Computed values

compound & case & theory & remark & net Ir GPC at 200 °C [atoms/nm²] & net Si GPC at 200 °C [atoms/nm²] \\
\hline
thermal ALD of IrSi on Si-terminated IrSi(011) (axes b < a < c) from Ir(Me-amd)(CO)2, then SiHCl3, then H2 & doses: 10 Pa for 2 s then 100 Pa for 10 s then 100 Pa for 10 s, with 5 s purges, Me-amd: N,N'-dimethylacetamidinate & a mean-field microkinetic model on r2SCAN+rVV10//rev-vdW-DF2 (worse than guessing on published processes) & this model missed its lab check; growth from the precursor alone may be false; the precursor already loosens a ligand as it lands; the model has no sink for the precursor's carbon, so any that stays limits growth; no growth of IrSi, with solid Si3N4 favoured; that may be false, as this functional puts deposition too far uphill; not yet steady & 0.00 & 0.0050 \\